At the r²SCAN+rVV10 level, Au2KCs3H6 [P-3m1] shows an Au NQCC (absolute value) of 1292 MHz and a highest pure quadrupole resonance frequency of gold of 646 MHz.